Compound; Space group; Method; Volume deformation potential aV of the smallest direct HSE06 gap [eV]
TlVF6 (thallium vanadium fluoride); P4_2/mcm; HSE06 under pressure (with r2SCAN's cells and pressures); 7.21